We ran DFT-PBE on Al5Ga3B2As10 in #160 (remark: doubtful: the cell and its end members may not have kept one structure) and found that its ΔE_mix vs. R3m Ga4BAs5 and R3m Al4BAs5 is 2.421 meV/atom.
When AlGa3BAs5 in #160 is calculated with GFN1-xTB (tight binding) (remark: doubtful: the cell and its end members may not have kept one structure), the ΔE_mix vs. R3m Ga4BAs5 and R3m Al4BAs5 is -14.20 meV/atom.